Computed values

DFT-r2SCAN predicts that YNiCu2Zn [Imm2] has a width of hyperbolic range of 0.00 eV and a mean interband ε2 from 800 to 2500 nm of 45.

DFT-r2SCAN gives intermetallic Y5Ru [P4/mmm] a width of hyperbolic range of 0.00 eV and a mean interband ε2 from 800 to 2500 nm of 41.

DFT-r2SCAN gives intermetallic VRh3 [P63/mmc] a width of hyperbolic range of 0.00 eV and a mean interband ε2 from 800 to 2500 nm of 48.

DFT-r2SCAN predicts that NbAuZn2 [P4/mmm] has a width of hyperbolic range of 0.00 eV and a mean interband ε2 from 800 to 2500 nm of 32.

DFT-r2SCAN gives intermetallic Y3MgPd2 [P4/mmm] a width of hyperbolic range of 0.00 eV and a mean interband ε2 from 800 to 2500 nm of 26.

DFT-r2SCAN gives intermetallic Ca2La2Rh3 [R-3m] a width of hyperbolic range of 0.00 eV and a mean interband ε2 from 800 to 2500 nm of 36.

DFT-r2SCAN gives intermetallic MgCu8In3 [P3m1] a width of hyperbolic range of 0.00 eV and a mean interband ε2 from 800 to 2500 nm of 62.

DFT-r2SCAN gives intermetallic Sr2MgNi2 [Immm] a width of hyperbolic range of 0.00 eV and a mean interband ε2 from 800 to 2500 nm of 27.

DFT-r2SCAN gives intermetallic YCuIn4 [Cmcm] a width of hyperbolic range of 0.00 eV and a mean interband ε2 from 800 to 2500 nm of 58.

DFT-r2SCAN gives Mo2CaSi2C [P4/mmm] a width of hyperbolic range of 0.00 eV and a mean interband ε2 from 800 to 2500 nm of 25.

DFT-r2SCAN gives intermetallic NbV2Fe3 [P4/mmm] a width of hyperbolic range of 0.00 eV and a mean interband ε2 from 800 to 2500 nm of 47.

DFT-r2SCAN gives intermetallic Zr6Rh5Pd [Immm] a width of hyperbolic range of 0.00 eV and a mean interband ε2 from 800 to 2500 nm of 33.

DFT-r2SCAN predicts that intermetallic Sr2CaPd8Pt [R-3m] has a width of hyperbolic range of 0.00 eV and a mean interband ε2 from 800 to 2500 nm of 41.

DFT-r2SCAN predicts that intermetallic Sc4ZrIn [Pmmm] has a width of hyperbolic range of 0.00 eV and a mean interband ε2 from 800 to 2500 nm of 37.

DFT-r2SCAN gives LaNi2PtB (lanthanum nickel platinum boride) [Imma] a width of hyperbolic range of 0.00 eV and a mean interband ε2 from 800 to 2500 nm of 40.

DFT-r2SCAN gives Ba3Pt4In2Ga2 [P-3m1] a width of hyperbolic range of 0.00 eV and a mean interband ε2 from 800 to 2500 nm of 31.